First-principles data

We ran DD-r²SCANH with spin-orbit coupling on AgReO4 (space group I41/a, tetragonal) and found that its Eg^dir − Eg (DD-r2SCANH) is 0.13 eV.
We ran DD-r²SCANH with spin-orbit coupling on LiSbS2 (space group C2/m, monoclinic) and found that its Eg^dir − Eg (DD-r2SCANH) is 0.06 eV.
When RbSrBiO3 (space group P-3, trigonal) is calculated with DD-r²SCANH with spin-orbit coupling, the Eg^dir − Eg (DD-r2SCANH) is 0.34 eV.
We ran DD-r²SCANH with spin-orbit coupling on Cu3In3Se4Br4 (space group P-4, tetragonal) and found that its Eg^dir − Eg (DD-r2SCANH) is 0.00 eV.
We ran DD-r²SCANH with spin-orbit coupling on SeS2 (space group R-3m, rhombohedral) and found that its Eg^dir − Eg (DD-r2SCANH) is 0.25 eV.
We ran DD-r²SCANH with spin-orbit coupling on KCuThTeS2 (space group Cmcm) and found that its Eg^dir − Eg (DD-r2SCANH) is 0.00 eV.
When CsGaI4 (space group I-42m, tetragonal) is calculated with DD-r²SCANH with spin-orbit coupling, the Eg^dir − Eg (DD-r2SCANH) is 0.00 eV.
We ran DD-r²SCANH with spin-orbit coupling on Ba2ZnO3 (space group Cmcm) and found that its Eg^dir − Eg (DD-r2SCANH) is 0.06 eV.
We ran DD-r²SCANH with spin-orbit coupling on CsAlBr4 (space group Pnma, orthorhombic) and found that its Eg^dir − Eg (DD-r2SCANH) is 0.00 eV.
We ran DD-r²SCANH with spin-orbit coupling on Cu2AlRhO4 (space group P2/m, monoclinic) and found that its Eg^dir − Eg (DD-r2SCANH) is 0.65 eV.
We ran DD-r²SCANH with spin-orbit coupling on Ba3Sr2CaO6 (space group Pmm2, orthorhombic) and found that its Eg^dir − Eg (DD-r2SCANH) is 0.00 eV.
We ran DD-r²SCANH with spin-orbit coupling on SrLaBr5 (space group P21/c, monoclinic) and found that its Eg^dir − Eg (DD-r2SCANH) is 0.18 eV.
When KSbS2 (space group C2/c, monoclinic) is calculated with DD-r²SCANH with spin-orbit coupling, the Eg^dir − Eg (DD-r2SCANH) is 0.00 eV.
When Ba2ScHO3 (space group P4/nmm, tetragonal) is calculated with DD-r²SCANH with spin-orbit coupling, the Eg^dir − Eg (DD-r2SCANH) is 0.17 eV.
We ran DD-r²SCANH with spin-orbit coupling on RhTe6Cl3 (space group R-3c, rhombohedral) and found that its Eg^dir − Eg (DD-r2SCANH) is 0.03 eV.
When PbB2O3F2 (space group P31m, trigonal) is calculated with DD-r²SCANH with spin-orbit coupling, the Eg^dir − Eg (DD-r2SCANH) is 0.22 eV.